{"formula": "wurtzite BP", "case": "holes in the valence band", "xc": "HSE06 + SOC", "(S²σ/τ)_max at room temperature [×10¹⁰ W/(m K² s)]": 5.4, "(S²σ/τ)_max at T = 600 K [×10¹⁰ W/(m K² s)]": 15, "(S²σ/τ)_max at T = 900 K [×10¹⁰ W/(m K² s)]": 29}
{"formula": "Ca4Sb2Te", "sg": "No. 122", "case": "300 K", "xc": "r2SCAN+rVV10", "wavenumber below which modes carry 50% of the heat in a polycrystal with 100 nm grains [cm^-1]": 48, "wavenumber below which modes carry 90% of the heat in a polycrystal with 100 nm grains [cm^-1]": 138}
{"formula": "rutile GeO2", "sg": "No. 136", "case": "holes in the valence band", "xc": "r2SCAN + SOC", "(S²σ/τ)_max at room temperature [×10¹⁰ W/(m K² s)]": 4.8, "(S²σ/τ)_max at T = 600 K [×10¹⁰ W/(m K² s)]": 13, "(S²σ/τ)_max at T = 900 K [×10¹⁰ W/(m K² s)]": 25}
{"formula": "rock-salt SrSe", "xc": "r2SCAN+rVV10", "c_v at 298 K [kJ/(kg K)]": 0.291}
{"formula": "CuBiSCl2", "sg": "No. 63", "xc": "r2SCAN + SOC", "remark": "The undoped crystal's own electrons and holes change the coefficient by 10 μV/K or more up to 10¹⁹ per cm³ at 600 K and up to 10²⁰ at 900 K, and the second set's often at heavier doping and lower temperature too. Those values, of which some even have their sign reversed, hang on the gap, and on giving electrons and holes the same relaxation time. r2SCAN usually makes a gap too narrow. HSE06 gives these bands a gap of 1.26 eV", "intrinsic Seebeck coefficient at room temperature [μV/K]": -352, "intrinsic Seebeck coefficient at 600 K [μV/K]": -191, "intrinsic Seebeck coefficient at 900 K [μV/K]": -133}
{"formula": "ordered Hg0.5Zn0.5S", "sg": "No. 122", "xc": "HSE06 + SOC", "S (undoped, τ ∝ 1/DOS, 900 K) [μV/K]": -893}
{"formula": "SrAl2P2O8F2", "sg": "No. 19", "case": "n-type carriers", "xc": "HSE06 + SOC", "thermoelectric power at room temperature and a carrier density of 1e+18 cm⁻³ [μV/K]": -433, "thermoelectric power at room temperature and a carrier density of 1e+19 cm⁻³ [μV/K]": -241, "thermoelectric power at room temperature and a carrier density of 1e+20 cm⁻³ [μV/K]": -92, "thermoelectric power at room temperature and a carrier density of 1e+21 cm⁻³ [μV/K]": -18}
{"formula": "NaPF6", "sg": "No. 225", "xc": "r2SCAN", "ΔH_f [eV atom⁻¹]": -2.95}
{"formula": "lithium niobium oxide LiNbO2", "sg": "No. 160", "case": "holes in the valence band", "xc": "HSE06 + SOC", "thermoelectric power at room temperature and a carrier density of 1e+18 cm⁻³ [μV/K]": 450, "thermoelectric power at room temperature and a carrier density of 1e+19 cm⁻³ [μV/K]": 256, "thermoelectric power at room temperature and a carrier density of 1e+20 cm⁻³ [μV/K]": 95, "thermoelectric power at room temperature and a carrier density of 1e+21 cm⁻³ [μV/K]": 26}
{"formula": "silver mercury vanadium oxide AgHgVO4", "sg": "No. 5", "case": "n-type carriers", "xc": "r2SCAN + SOC", "thermoelectric power at 600 K and a carrier density of 1e+18 cm⁻³ [μV/K]": -650, "thermoelectric power at 600 K and a carrier density of 1e+19 cm⁻³ [μV/K]": -452, "thermoelectric power at 600 K and a carrier density of 1e+20 cm⁻³ [μV/K]": -260, "thermoelectric power at 600 K and a carrier density of 1e+21 cm⁻³ [μV/K]": -108}
{"formula": "copper indium aluminum selenide Cu2InAlSe4", "sg": "No. 82", "xc": "r2SCAN", "remark": "without LO-TO splitting", "ω_max(Γ) [cm^-1]": 343}
{"formula": "silver zinc scandium fluoride Ag2ZnScF7", "sg": "No. 44", "case": "n-type carriers", "xc": "r2SCAN + SOC", "thermoelectric power at 900 K and a carrier density of 1e+18 cm⁻³ [μV/K]": -568, "thermoelectric power at 900 K and a carrier density of 1e+19 cm⁻³ [μV/K]": -371, "thermoelectric power at 900 K and a carrier density of 1e+20 cm⁻³ [μV/K]": -184}
{"formula": "barium lanthanum copper telluride BaLaCuTe3", "sg": "No. 62", "case": "300 K", "xc": "r2SCAN+rVV10", "median heat-carrier speed in the most thermally conductive direction [km s⁻¹]": 1.2, "median lifetime of heat-carrying phonons along the direction of highest thermal conductivity [ps]": 11}
{"formula": "monoclinic Ga2S3", "xc": "r2SCAN", "elastic constant C46 [GPa]": -10.7}
{"formula": "In2AgSbTe2", "sg": "No. 119", "case": "holes in the valence band", "xc": "HSE06 + SOC", "thermoelectric power at 900 K and a carrier density of 1e+18 cm⁻³ [μV/K]": -79, "thermoelectric power at 900 K and a carrier density of 1e+19 cm⁻³ [μV/K]": 285, "thermoelectric power at 900 K and a carrier density of 1e+20 cm⁻³ [μV/K]": 206, "thermoelectric power at 900 K and a carrier density of 1e+21 cm⁻³ [μV/K]": 78}
{"formula": "MgB2C2", "sg": "Cmce", "case": "at 300 K", "xc": "r2SCAN", "frequency below which phonons contribute 50% of κ_L [cm^-1]": 263, "frequency below which phonons contribute 90% of κ_L [cm^-1]": 725}
{"formula": "SnPF7", "sg": "No. 1", "xc": "r2SCAN+rVV10 and r2SCAN", "largest squared electromechanical coupling factor for thickness-shear vibration [%]": 12.2, "thin-film piezo coefficient e31f (max.) [C/m2]": 0.81, "(e_31,f²/ε)_max [GPa]": 4.9}
{"formula": "manganese zirconium selenide MnZrSe3", "sg": "No. 11", "xc": "r2SCAN+rVV10 and PBEsol+U", "electronic dielectric constant": 14.8, "ε_0 − ε_∞": 25.0, "refraction index": 3.85, "linear birefringence": 0.755, "normal-incidence reflectance below the band gap": 0.346, "high-frequency polarizability α_∞ [Å³ per formula unit]": 22.9}
{"formula": "CoSr4SbO8", "sg": "No. 65", "xc": "r2SCAN+U and HSE06", "remark": "has imaginary modes", "max. polar LO freq. [cm^-1]": 747}
{"formula": "AlBiTeO6", "sg": "No. 163", "case": "600 K", "xc": "r2SCAN", "frequency below which phonons contribute 50% of κ_L [cm^-1]": 69, "frequency below which phonons contribute 90% of κ_L [cm^-1]": 355}
{"formula": "Mo2OF8", "sg": "C2/m", "xc": "HSE06", "electronic dielectric constant": 3.54, "refraction index": 1.88, "linear birefringence": 0.907, "normal-incidence reflectance below the band gap": 0.094, "high-frequency polarizability α_∞ [Å³ per formula unit]": 17.9}
{"formula": "Cu3NbTeSe3", "sg": "R3m", "xc": "r2SCAN", "Cu–Se nearest-neighbor distance [Å]": 2.44, "Nb–Se nearest-neighbor distance [Å]": 2.44, "Cu–Te nearest-neighbor distance [Å]": 2.60}
{"formula": "TiSrSi2O7", "sg": "No. 63", "xc": "r2SCAN", "√⟨u²⟩ per Cartesian component for Sr at 298 K [Å]": 0.090, "√⟨u²⟩ per Cartesian component for Ti at 298 K [Å]": 0.070, "√⟨u²⟩ per Cartesian component for Si at 298 K [Å]": 0.068, "√⟨u²⟩ per Cartesian component for O at 298 K [Å]": 0.097}
{"formula": "LaY7O12", "sg": "C2/c", "xc": "r2SCAN", "electronic dielectric constant": 3.79, "ε_0 − ε_∞": 9.96, "refraction index": 1.95, "linear birefringence": 0.002, "normal-incidence reflectance below the band gap": 0.103, "high-frequency polarizability α_∞ [Å³ per formula unit]": 35.3}
{"formula": "bismuth indium sulfide Bi3In5S12", "sg": "No. 12", "xc": "r2SCAN", "wavenumber ν̃ of the most intense IR line [cm^-1]": 120, "intensity of the strongest IR band [km/mol]": 2171, "total integrated IR intensity [km/mol]": 12002, "max. polar LO freq. [cm^-1]": 339}
{"formula": "hexagonal YO3H3", "xc": "r2SCAN", "total (electronic + ionic) dielectric constant": 19.2}
{"formula": "intermetallic Ta3W", "sg": "No. 123", "xc": "r2SCAN", "average Ta vibrational frequency ω_av [cm^-1]": 132, "average W vibrational frequency ω_av [cm^-1]": 132}
{"formula": "lithium niobium fluoride LiNbF6", "sg": "No. 148", "xc": "r2SCAN", "ΔE_hull [meV/atom]": 0.0, "cohesive energy per atom [eV atom⁻¹]": 5.04, "ρ [g/cc]": 3.34}
{"formula": "K2H7P3O9", "sg": "No. 2", "case": "holes in the valence band", "xc": "r2SCAN + SOC", "remark": "The holes are so heavy that they may hop rather than move in bands, which the calculation assumes", "thermoelectric power at room temperature and a carrier density of 1e+18 cm⁻³ [μV/K]": 775, "thermoelectric power at room temperature and a carrier density of 1e+19 cm⁻³ [μV/K]": 576, "thermoelectric power at room temperature and a carrier density of 1e+20 cm⁻³ [μV/K]": 378, "thermoelectric power at room temperature and a carrier density of 1e+21 cm⁻³ [μV/K]": 176}
{"formula": "K2ReH9", "sg": "P-62m", "case": "electrons", "xc": "r2SCAN + SOC", "thermoelectric power at 600 K and a carrier density of 1e+18 cm⁻³ [μV/K]": -804, "thermoelectric power at 600 K and a carrier density of 1e+19 cm⁻³ [μV/K]": -606, "thermoelectric power at 600 K and a carrier density of 1e+20 cm⁻³ [μV/K]": -407, "thermoelectric power at 600 K and a carrier density of 1e+21 cm⁻³ [μV/K]": -206}
{"formula": "Ni2YSbO6", "sg": "No. 146", "xc": "r2SCAN+U", "calculated band gap E_g [eV]": 3.23}
{"formula": "intermetallic Ni3Ga7", "sg": "No. 229", "xc": "r2SCAN", "√⟨u²⟩ per Cartesian component for Ni at 298 K [Å]": 0.075, "√⟨u²⟩ per Cartesian component for Ga at 298 K [Å]": 0.101}